Relaxed structures from a DFT study of Al(C2H5)3 adsorbed on Al-terminated θ-CuAl2(001) precovered with 2.2 Me-amd per nm²

They can include metastable forms and reference structures, such as a clean host or a free molecule. Learned potentials proposed many of the starting structures, and made any amorphous part.

A slab (Al81C22Cu30H51N8), relaxed in rev-vdW-DF2 with the first 60 atoms held:
192
Lattice="13.5152 0 0 0 13.5152 0 0 0 32.5" pbc="T T F"
Al 2.275 0.068 6
Al 5.474 0.428 6
Al 13.447 2.275 6
Al 3.131 2.635 6
Al 7.681 2.771 6
Al 10.88 3.131 6
Al 5.338 4.978 6
Al 8.537 5.338 6
Al 13.087 5.474 6
Al 2.771 5.834 6
Al 10.744 7.681 6
Al 0.428 8.041 6
Al 4.978 8.177 6
Al 8.177 8.537 6
Al 2.635 10.384 6
Al 5.834 10.744 6
Al 10.384 10.88 6
Al 0.068 11.24 6
Al 8.041 13.087 6
Al 11.24 13.447 6
Cu 0 0 7.218
Cu 9.461 1.352 7.218
Cu 5.406 2.703 7.218
Cu 1.352 4.055 7.218
Cu 10.812 5.406 7.218
Cu 6.758 6.758 7.218
Cu 2.703 8.109 7.218
Cu 12.164 9.461 7.218
Cu 8.109 10.812 7.218
Cu 4.055 12.164 7.218
Al 3.987 0.924 8.435
Al 7.186 1.284 8.435
Al 11.736 1.419 8.435
Al 1.419 1.779 8.435
Al 9.393 3.627 8.435
Al 12.591 3.987 8.435
Al 3.627 4.122 8.435
Al 6.826 4.482 8.435
Al 1.284 6.33 8.435
Al 4.482 6.69 8.435
Al 9.033 6.826 8.435
Al 12.232 7.186 8.435
Al 6.69 9.033 8.435
Al 9.889 9.393 8.435
Al 0.924 9.529 8.435
Al 4.122 9.889 8.435
Al 12.096 11.736 8.435
Al 1.779 12.096 8.435
Al 6.33 12.232 8.435
Al 9.529 12.591 8.435
Cu 0 0 9.653
Cu 9.461 1.352 9.653
Cu 5.406 2.703 9.653
Cu 1.352 4.055 9.653
Cu 10.812 5.406 9.653
Cu 6.758 6.758 9.653
Cu 2.703 8.109 9.653
Cu 12.164 9.461 9.653
Cu 8.109 10.812 9.653
Cu 4.055 12.164 9.653
Al 0.087 11.204 10.748
Al 2.3 0.071 10.815
Al 3.161 2.641 10.827
Al 7.681 2.82 10.796
Al 10.958 3.115 10.758
Al 5.339 4.989 10.786
Al 8.51 5.357 10.85
Al 13.129 5.513 10.755
Al 2.785 5.848 10.806
Al 10.686 7.689 10.765
Al 0.433 8.054 10.837
Al 4.953 8.169 10.842
Al 8.145 8.523 10.804
Al 2.631 10.362 10.807
Al 5.803 10.718 10.792
Al 7.971 13.085 10.767
Al 11.241 13.403 10.802
Al 5.433 0.421 10.855
Al 0.002 2.273 10.884
Al 10.36 10.849 10.865
Cu 0.042 0.005 12.142
Cu 9.489 1.321 12.089
Cu 10.777 5.424 12.091
Cu 2.667 8.111 12.149
Cu 12.135 9.438 12.139
Cu 8.069 10.817 12.145
Cu 5.414 2.717 12.192
Cu 1.426 4.067 12.173
Cu 6.693 6.743 12.183
Cu 4.014 12.114 12.16
Al 7.184 1.114 12.945
Al 9.37 3.601 12.921
Al 12.337 7.087 12.911
Al 1.796 1.66 13.023
Al 3.794 4.479 12.993
Al 6.499 9.108 12.966
Al 9.756 9.081 13.006
Al 1.591 11.744 12.957
Al 12.047 11.754 13.038
Al 11.786 1.514 13.056
Al 12.613 4.033 13.073
Al 9.537 12.575 13.078
Al 6.828 4.5 13.254
Al 1.398 6.285 13.317
Al 3.925 9.93 13.34
Al 6.243 12.091 13.313
Al 8.883 6.561 13.398
Al 0.787 9.162 13.445
Al 4.304 0.728 13.454
Al 4.508 7.094 13.483
N 7.145 4.422 15.207
H 7.657 10.703 15.239
H 5.567 3.068 15.255
H 1.914 4.403 15.29
N 8.866 6.001 15.29
N 1.323 6.409 15.278
N 0.485 8.601 15.324
N 3.64 9.789 15.266
H 3.123 11.813 15.317
N 6.152 12.156 15.275
N 4.64 0.429 15.381
H 10.419 7.391 15.428
N 4.459 7.603 15.387
H 12.938 10.406 15.392
H 3.356 2.066 15.62
H 5.517 5.832 15.635
C 6.376 3.403 15.917
C 8.117 5.06 15.878
C 0.777 7.439 15.939
C 1.526 5.148 15.999
C 3.946 8.695 15.971
C 3.095 10.94 15.982
C 7.047 11.236 15.983
C 5.434 13.038 15.98
C 9.956 6.614 16.056
C 13.161 9.557 16.056
C 3.826 1.292 16.245
H 6.983 2.512 16.166
H 10.743 5.883 16.317
C 5.008 6.57 16.262
H 2.043 10.784 16.277
H 0.585 4.746 16.416
H 12.194 9.118 16.36
H 6.485 10.472 16.554
H 3.002 0.734 16.728
H 7.74 11.758 16.664
H 5.922 3.789 16.847
H 2.258 5.242 16.82
H 4.232 6.033 16.837
H 3.68 11.183 16.883
H 4.414 1.795 17.028
H 5.753 6.978 16.97
H 9.601 7.108 16.977
H 0.139 9.969 16.954
C 8.375 4.652 17.31
H 8.49 3.559 17.374
H 12.873 6.859 17.446
C 0.387 7.257 17.387
C 3.732 8.702 17.469
C 5.529 13.046 17.49
H 9.27 5.115 17.728
H 2.847 9.29 17.737
H 6.184 0.355 17.822
H 1.039 6.543 17.901
H 3.601 7.689 17.861
H 0.404 8.201 17.943
H 5.943 12.114 17.884
H 7.52 4.922 17.952
H 4.596 9.15 17.99
H 4.547 13.208 17.95
H 11.451 5.555 19.1
H 0.015 3.989 19.37
H 10.282 6.849 19.421
C 11.044 6.203 19.89
H 1.641 4.039 20.068
C 0.594 4.343 20.237
H 0.565 5.443 20.21
H 11.866 6.862 20.211
H 9.639 4.752 20.697
C 10.476 5.382 21.059
H 0.14 2.688 21.576
C 0.038 3.791 21.56
H 9.999 6.056 21.796
Al 11.684 4.185 22.072
H 0.677 4.121 22.402
H 10.105 2.667 23.344
C 10.941 3.31 23.683
H 12.388 1.682 23.97
H 10.447 4.084 24.3
C 11.909 2.487 24.548
H 12.721 3.11 24.953
H 11.408 2.012 25.407

A slab (Al80C16Cu30H36N8), relaxed in rev-vdW-DF2 with the first 60 atoms held:
170
Lattice="13.5152 0 0 0 13.5152 0 0 0 30" pbc="T T F"
Al 2.275 0.068 6
Al 5.474 0.428 6
Al 13.447 2.275 6
Al 3.131 2.635 6
Al 7.681 2.771 6
Al 10.88 3.131 6
Al 5.338 4.978 6
Al 8.537 5.338 6
Al 13.087 5.474 6
Al 2.771 5.834 6
Al 10.744 7.681 6
Al 0.428 8.041 6
Al 4.978 8.177 6
Al 8.177 8.537 6
Al 2.635 10.384 6
Al 5.834 10.744 6
Al 10.384 10.88 6
Al 0.068 11.24 6
Al 8.041 13.087 6
Al 11.24 13.447 6
Cu 0 0 7.218
Cu 9.461 1.352 7.218
Cu 5.406 2.703 7.218
Cu 1.352 4.055 7.218
Cu 10.812 5.406 7.218
Cu 6.758 6.758 7.218
Cu 2.703 8.109 7.218
Cu 12.164 9.461 7.218
Cu 8.109 10.812 7.218
Cu 4.055 12.164 7.218
Al 3.987 0.924 8.435
Al 7.186 1.284 8.435
Al 11.736 1.419 8.435
Al 1.419 1.779 8.435
Al 9.393 3.627 8.435
Al 12.591 3.987 8.435
Al 3.627 4.122 8.435
Al 6.826 4.482 8.435
Al 1.284 6.33 8.435
Al 4.482 6.69 8.435
Al 9.033 6.826 8.435
Al 12.232 7.186 8.435
Al 6.69 9.033 8.435
Al 9.889 9.393 8.435
Al 0.924 9.529 8.435
Al 4.122 9.889 8.435
Al 12.096 11.736 8.435
Al 1.779 12.096 8.435
Al 6.33 12.232 8.435
Al 9.529 12.591 8.435
Cu 0 0 9.653
Cu 9.461 1.352 9.653
Cu 5.406 2.703 9.653
Cu 1.352 4.055 9.653
Cu 10.812 5.406 9.653
Cu 6.758 6.758 9.653
Cu 2.703 8.109 9.653
Cu 12.164 9.461 9.653
Cu 8.109 10.812 9.653
Cu 4.055 12.164 9.653
Al 0.088 11.204 10.746
Al 2.3 0.071 10.816
Al 3.159 2.64 10.827
Al 7.682 2.821 10.797
Al 10.947 3.118 10.765
Al 5.336 4.989 10.786
Al 8.507 5.356 10.85
Al 13.128 5.514 10.755
Al 2.784 5.847 10.804
Al 10.683 7.691 10.763
Al 0.432 8.054 10.835
Al 4.952 8.17 10.843
Al 8.142 8.523 10.806
Al 2.632 10.361 10.807
Al 5.803 10.717 10.794
Al 7.971 13.086 10.766
Al 11.241 13.406 10.801
Al 5.433 0.421 10.854
Al 13.509 2.274 10.879
Al 10.36 10.851 10.862
Cu 0.041 0.004 12.141
Cu 9.488 1.327 12.09
Cu 10.768 5.426 12.097
Cu 2.665 8.112 12.146
Cu 12.136 9.441 12.137
Cu 8.068 10.82 12.144
Cu 5.413 2.72 12.191
Cu 1.419 4.066 12.17
Cu 6.685 6.744 12.179
Cu 4.013 12.113 12.16
Al 7.185 1.115 12.94
Al 9.356 3.606 12.938
Al 12.332 7.09 12.906
Al 1.785 1.662 13.02
Al 3.788 4.473 12.995
Al 6.505 9.105 12.973
Al 9.76 9.095 13.003
Al 1.591 11.743 12.956
Al 12.048 11.753 13.039
Al 11.783 1.507 13.059
Al 12.604 4.023 13.063
Al 9.54 12.579 13.074
Al 6.816 4.509 13.265
Al 1.396 6.287 13.31
Al 3.933 9.928 13.338
Al 6.241 12.095 13.308
Al 4.294 0.733 13.443
Al 8.874 6.58 13.388
Al 0.788 9.162 13.442
Al 4.501 7.093 13.482
H 5.852 2.812 15.186
N 7.115 4.466 15.217
H 7.678 10.741 15.238
H 1.839 4.381 15.266
N 8.799 6.09 15.291
N 1.282 6.396 15.271
N 0.491 8.605 15.323
N 3.64 9.793 15.262
H 3.164 11.826 15.305
N 6.155 12.174 15.269
N 4.643 0.447 15.37
H 10.5 7.299 15.399
N 4.405 7.587 15.39
H 13.046 10.466 15.416
H 3.388 2.106 15.601
H 5.329 5.746 15.65
C 6.415 3.397 15.926
C 8.012 5.193 15.901
C 0.742 7.431 15.931
C 1.427 5.116 15.973
C 3.907 8.689 15.969
C 3.115 10.956 15.973
C 7.057 11.263 15.98
C 5.439 13.058 15.972
C 9.853 6.729 16.083
C 13.197 9.585 16.058
C 3.836 1.321 16.228
H 0.459 4.721 16.329
C 4.865 6.518 16.271
H 12.197 9.194 16.316
H 2.059 10.824 16.262
H 7.107 2.708 16.44
H 6.501 10.49 16.544
H 10.483 5.99 16.609
H 2.997 0.774 16.699
H 5.69 3.786 16.666
H 7.738 11.791 16.667
H 2.118 5.177 16.831
H 4.044 6.039 16.833
H 9.452 7.449 16.82
H 3.701 11.19 16.876
H 4.424 1.81 17.02
H 5.624 6.872 16.993
H 0.166 9.938 16.984
C 8.175 4.953 17.383
H 12.753 6.959 17.392
C 0.304 7.247 17.365
C 3.664 8.694 17.462
C 5.54 13.069 17.481
H 8.927 4.164 17.561
H 2.813 9.334 17.722
H 6.237 0.346 17.806
H 7.238 4.624 17.844
H 3.462 7.687 17.841
H 8.515 5.856 17.901
H 0.869 6.46 17.872
H 0.404 8.171 17.945
H 5.912 12.119 17.875
H 4.57 13.277 17.947
H 4.545 9.08 18.003
